{"formula": "U2Si", "sg": "C2/m", "xc": "r2SCAN", "total magnetic moment per atom [μ_B/atom]": 0.00}
{"formula": "Os2RaO6", "sg": "P-31m", "xc": "r2SCAN", "remark": "the magnetic order is undecided", "total magnetic moment per atom [μ_B/atom]": 0.00}